Simulation summary

r2SCAN predicts that an extra Ag atom in amorphous La2O3 (charge +1, mean over cells' lowest sites) (remark: a learned potential made the glass) has an Ag Bader charge of 0.45 e and a N↑ − N↓ of 0.0 μ_B.
r²SCAN on r²SCAN+rVV10 geometries gives a surface Ag atom (bonded to 9 Ag, and to Cl of the adsorbate; level with the adsorbate-free surface's top heavy atom; one of 3 alike) beside the adsorbed product of the step MoO2Cl2 → MoO2Cl* + Cl* on clean (111) surface of silver (coverage 0.87 per nm²) (remark: the product may have lower forms) a ground-state partial charge on Ag from Bader analysis of 0.13 e, a Bader charge of Ag with the core hole (hole charge included) of 0.56 e and a difference between the highest and lowest initial-state Ag 3d5/2 shifts of like atoms of 0.06 eV.
r2SCAN predicts that Ag_Zr in a-Zr41Si11N48 (mean over sites) (remark: a learned potential made the glass) has an Ag Bader charge of 0.10 e, a Bader atomic volume of Ag of 19.7 Å³, a magnetic moment per Ag atom of 0 μ_B and a distance from Ag to its nearest neighbor of 2.24 angstrom.
r2SCAN gives Ag diffusing interstitially in titanium disilicide (Cmcm) (axes a < c < b) a silver Bader net charge in the minimum-energy state of -1.70 e, a μ(Ag) in the lowest-energy state of 0 μ_B, a defect relaxation volume in the ground state of 28.5 Å³, a d_min(Ag-Si) in the lowest-energy configuration of 2.26 angstrom and a d_min(Ag-Ti) in the lowest-energy configuration of 2.80 angstrom.
r2SCAN predicts that vacancy-assisted Ag migration in iridium monosilicide (Pnma) (on Si's site, paired with a vacancy of Si, axes b < a < c) has a Bader charge on Ag at the saddle point of -0.03 e, an Ag magnetic moment at the saddle point of 0 μ_B, a V_rel (saddle point) of 5.0 Å³, a d_min(Ag-Si) at the TS of 2.36 angstrom and a d_min(Ag-Ir) at the TS of 2.59 angstrom.